In2Ga2AlP5 (R3m) by DFT-PBE => calculated energy gap 0.88 eV
Sn₈AuPt (C222, #21) by DFT-PBE (remark: doubtful) => near-Fermi-level density of states (DOS, window half-width ≈ 0.4 eV) 0.415 states/eV per atom